First-principles data

[DFT (r2SCAN)] InP (indium phosphide) (F-43m), ordered Sc-for-In substitution (1 per 8 In sites), electrically neutral F-43m cell of In₇ScP₈, tensile test along [111], fully relaxed apart from the imposed strain: interatomic distance of the most elongated In-P neighbor pair at 0% strain in tension = 2.564 Å, interatomic distance of the most elongated In-P neighbor pair at 1% strain in tension = 2.576 Å, interatomic distance of the most elongated In-P neighbor pair at 2.5% strain in tension = 2.597 Å, interatomic distance of the most elongated In-P neighbor pair at 5% strain in tension = 2.636 Å, interatomic distance of the most elongated In-P neighbor pair at 7.5% strain in tension = 2.684 Å, interatomic distance of the most elongated In-P neighbor pair at 10% strain in tension = 2.740 Å